First-principles data

| crystal | symmetry | case | functional | result |
|---|---|---|---|---|
| LuYPCl | R3m, rhombohedral | (11-20) facet, slab thickness = 3.9 Å | DFT-PBEsol | density of electronic states g(E) within roughly 0.2 eV on either side of the Fermi level 0.678 states/eV per atom |
| rock-salt ScS | Fm-3m | - | DFT-PBE | density of electronic states g(E) within roughly 0.2 eV on either side of the Fermi level 0.510 states/eV per atom; average Fermi velocity 7.466 10⁵ m/s |